Calculated properties

Rb2Ra2S2O (Cm) | HSE06 | volume per atom 39 A^3/atom
Mg4S2SeTe (Cm) | MACE-MPA-0 (machine-learned potential) | volume per atom 27 A^3/atom
MoAu2 (Fd-3m) | LDA | volume per atom 17 A^3/atom
Hg2PdCu3 (P-3m1) | HSEsol+SOC | volume per atom 15 A^3/atom
Mg2ZnCdTe4 (I-4) | PBEsol | volume per atom 32 A^3/atom
KNaRbIrH6 (F-43m) | r²SCAN | volume per atom 15 A^3/atom
V2AlC (R-3m) | AM05 | volume per atom 12 A^3/atom
K2CdSiTe4 (I-42m) | SCAN | volume per atom 33 A^3/atom
Y2Fe4Si3Ge (Amm2) | PBEsol | volume per atom 15 A^3/atom
CaBi2ZrO6 (R3), at 6 GPa | r²SCAN | volume per atom 14 A^3/atom
PdSnS4 (C2/m) | PET-OMAD-S+D3(BJ) (machine-learned potential) | volume per atom 19 A^3/atom
HfZr2TiN2 (Amm2) | N12 | volume per atom 15 A^3/atom
TiAg5 (P-62m) | r2SCAN+SOC | volume per atom 17 A^3/atom
InGa3N2As2 (P3m1) | LDA | volume per atom 17 A^3/atom
Ba2Ag3Ga (Pmm2) | r²SCAN | volume per atom 29 A^3/atom
MgCdZn2O4 (I-4m2), +2% biaxial strain in the (001) plane | r²SCAN | volume per atom 11 A^3/atom